With HSE06 on r2SCAN geometries, we obtain for an O atom (bonded to 2 In and 1 Ga; 3.04 Å from the defect) at interstitial H (charge +1; as a hydroxyl; nearest metals Ga at 2.4 Å, Zn at 2.6 Å, Ga at 2.6 Å, In at 2.7 Å and In at 2.7 Å) in amorphous InGaZnO4 cooled from the melt at 270 K/ps (remark: such values missed their lab check; a learned potential made the glass) an electric quadrupole coupling constant C_Q of the O-17 nucleus of 5.38 MHz.